Calculated properties

We ran r²SCAN, initial state alone on Sr2IrO4 in I4_1/acd, #142 (element: Ir) and found that its mean initial-state estimate of the Ir 4f7/2 binding energy is 61.18 eV and its range of the initial-state estimates of Ir 4f7/2 over the sites is 0.00 eV.